Computed values

A substitutional B impurity paired with a substitutional S impurity in diamond cubic silicon [Fd-3m] (charge 0, C3v symmetry, local vibrational mode: the only one, 2-fold degenerate) was studied in DFT-r2SCAN, where its Δω_harm (¹¹B→¹⁰B at defect B) equals 27.3 cm⁻¹.